| formula | space group | method | result |
|---|---|---|---|
| Ca2MgPt2Ge3 | Cm, No. 8 | DFT (r2SCAN) | g(EF) 0.33 per eV per atom |
| Sr2BeO3 | Cmce | r²SCAN+SOC | spin-orbit-induced spin splitting in the valence band 0.00 meV; valence-band linear Rashba/Dresselhaus spin-splitting coefficient 0.00 eV Å; conduction band spin-splitting energy 0.00 meV; spin-splitting coefficient α for conduction electrons 0.00 eV Å |
| PuOCl4 | I4/m, No. 87 | r²SCAN+rVV10 | E_form -1.68 eV atom⁻¹ |
| Sr2BiPoO6 | P21/c, No. 14 | DFT (r2SCAN) | O 2p PDOS per atom integrated over occupied states 5.1; O 2p-band center vs. EF (occupied states) -3.02 eV |